DFT results

Task: estimate the r²SCAN+SOC result for the point defect Hf_{i}^{0} in HfTiMo2N2 (Pm, #6) (24-atom cell, μ_i = μ_i(pure element)) (remark: doubtful: it includes the strain energy of another functional's geometry).
Answer: formation energy 7.21 eV

Task: estimate the SevenNet-l3i5 (machine-learned potential) result for a neutral Ge vacancy (site 3 of 4) in SiGe (R3) (48-atom cell, Si-rich).
Answer: formation energy 1.76 eV

Q: What does DFT-r2SCAN give for the point defect v_{N}^{0} (site 5 of 8) in Y4Sc3InN8 (R3m, #160) (48-atom cell, μ_i = μ_i(pure element))?
A: The formation energy is 3.80 eV.

Q: What does optPBE-vdW give for a neutral C interstitial in Ba8Sr6Ir (R-3) (30-atom cell, from the pure elements) (remark: doubtful: it includes the strain energy of another functional's geometry)?
A: The formation energy is 0.95 eV.

Task: estimate the DFT-PBEsol result for the point defect v_{Ni}^{0} in SrPtNiGa2 (P4/nmm, #129) (30-atom cell, μ_i = μ_i(pure element)).
Answer: formation energy 0.53 eV

Q: What does DFT-r2SCAN give for the point defect v_{Ni}^{0} (10-fold site) in Ni5GeAs (P4/mmm, #123) (28-atom cell, μ_i = μ_i(pure element))?
A: The formation energy is 0.67 eV.

Q: What does DFT-r2SCAN give for a neutral Ag vacancy in Ba2AgB2O6 (C2/m) (66-atom cell, from the pure elements)?
A: The formation energy is 1.02 eV.

Q: What does DFT-PBEsol give for the point defect Sb_{i}^{0} in In3Al3As4Sb2 (Cm, #8) (36-atom cell, μ_i = μ_i(pure element)) (remark: doubtful)?
A: The formation energy is 2.60 eV.

Task: estimate the DFT-r2SCAN result for the point defect v_{Sb}^{0} (site 3 of 3) in Ga8PAs4Sb3 (Cm, #8) (32-atom cell, μ_i = μ_i(pure element)).
Answer: formation energy 2.83 eV

Task: estimate the DFT-PBEsol result for the point defect C_{i}^{0} in Ca2Pt4NiGe3 (P-4m2, #115) (30-atom cell, μ_i = μ_i(pure element)).
Answer: formation energy 2.22 eV

Task: estimate the DFT-HSE06 result for the point defect v_{Sn}^{0} (7-fold site) in Ni3Sn7 (Im-3m, #229) (supercell size: 40 atoms, chemical potential limit: Sn-rich) (remark: doubtful: it includes the strain energy of another functional's geometry).
Answer: formation energy -0.25 eV

Task: estimate the DFT-r2SCAN result for the point defect v_{In}^{0} (site 4 of 5) in ordered In0.625Al0.375Sb (Cm, #8) (48-atom cell, μ_i = μ_i(pure element)).
Answer: formation energy 2.55 eV

Task: estimate the DFT-HSE06 result for a neutral Ga interstitial in defect stannite ZnGa2Se4 (I-42m) (35-atom cell, from the pure elements) (remark: doubtful: it includes the strain energy of another functional's geometry).
Answer: formation energy 2.99 eV

Q: What does DFT-PBEsol give for a neutral Sc vacancy (site 2 of 2) in Mg3Sc6O (R-3m) (40-atom cell, from the pure elements)?
A: The formation energy is 1.45 eV.

Q: What does DFT-r2SCAN give for the point defect Pd_{As}^{0} (4-fold site) in Sr2Pd4PAs3 (P-4m2, #115) (40-atom cell, μ_i = μ_i(pure element))?
A: The formation energy is 1.01 eV.

Task: estimate the r²SCAN+SOC result for the point defect v_{Ti}^{0} in Ti3Pd4 (R-3, #148) (supercell size: 28 atoms, chemical potential limit: Pd-rich).
Answer: formation energy 0.24 eV

Task: estimate the r²SCAN+SOC result for the point defect v_{Hf}^{0} in Hf2TaPt9 (P4/mmm, #123) (24-atom cell, μ_i = μ_i(pure element)) (remark: doubtful: it includes the strain energy of another functional's geometry).
Answer: formation energy 3.20 eV

Task: estimate the DFT (LDA) result for a neutral C vacancy in a sheet of CBiO3 (40-atom cell, from the pure elements).
Answer: formation energy 8.72 eV

Q: What does r²SCAN+rVV10 give for a neutral Mg-on-P antisite (6-fold site) in MgMn6P4 (P-6m2) (33-atom cell, from the pure elements)?
A: The formation energy is 3.42 eV.

Q: What does r²SCAN+SOC give for the point defect v_{Cu}^{0} in BaCu2Si (R-3m, #166) (32-atom cell, μ_i = μ_i(pure element)) (remark: doubtful: it includes the strain energy of another functional's geometry)?
A: The formation energy is 0.59 eV.

Task: estimate the DFT-PBEsol result for the point defect v_{Ba}^{0} in BaLaTe2 (P63/mmc, #194) (32-atom cell, μ_i = μ_i(pure element)).
Answer: formation energy 2.17 eV

Task: estimate the DFT-r2SCAN result for the point defect v_{Pd}^{0} in Pt4Pd4Bi (I4/mmm, #139) (27-atom cell, μ_i = μ_i(pure element)).
Answer: formation energy 0.78 eV

Task: estimate the AM05 result for the point defect Zn_{Mg}^{0} (site 2 of 3) in Mg3HgZn4Te8 (P3m1, #156) (48-atom cell, μ_i = μ_i(pure element)) (remark: doubtful: it includes the strain energy of another functional's geometry).
Answer: formation energy 1.09 eV

Task: estimate the DFT-r2SCAN result for a neutral O vacancy (site 1 of 8) in CdZn7O8 (P3m1) (48-atom cell, from the pure elements).
Answer: formation energy 4.20 eV

Task: estimate the DFT-HSE06 result for the point defect Va_{V}^{0} (site 2 of 2) in V2WTa2C5 (R3m, #160) (40-atom cell, μ_i = μ_i(pure element)) (remark: doubtful: it includes the strain energy of another functional's geometry).
Answer: formation energy 4.44 eV

Task: estimate the DFT-r2SCAN result for a neutral K interstitial in KCaAs (P4/nmm) (24-atom cell, from the pure elements).
Answer: formation energy 1.40 eV

Q: What does DFT-PBEsol give for the point defect Mo_{Co}^{0} (site 2 of 2) in MoRu4Co3 (Cmm2, #35) (32-atom cell, μ_i = μ_i(pure element))?
A: The formation energy is -0.54 eV.

Q: What does DFT-HSE06 give for a neutral Ga interstitial in LaIr2GaGe (P4/nmm) (30-atom cell, from the pure elements) (remark: doubtful: it includes the strain energy of another functional's geometry)?
A: The formation energy is 2.58 eV.

Q: What does SOGGA give for the point defect Zn_{Hg}^{0} in CdHg2ZnTe4 (P-42m, #111) (32-atom cell, μ_i = μ_i(pure element)) (remark: doubtful: it includes the strain energy of another functional's geometry)?
A: The formation energy is -0.26 eV.

Task: estimate the DFT-r2SCAN result for the point defect v_{Hf}^{0} in MgHf2C (P63/mmc, #194) (32-atom cell, μ_i = μ_i(pure element)).
Answer: formation energy 4.40 eV

Task: estimate the MS-PBEl result for the point defect Ca_{i}^{0} in Ca3Ag2Al9 (C2/m, #12) (28-atom cell, μ_i = μ_i(pure element)) (remark: doubtful: it includes the strain energy of another functional's geometry).
Answer: formation energy 2.45 eV

Q: What does PET-MAD-S 1.6 (machine-learned potential) give for the point defect v_{Te}^{0} (site 4 of 9) in a sheet of Hf4ZrSTe9 (30-atom cell, μ_i = μ_i(pure element))?
A: The formation energy is 2.44 eV.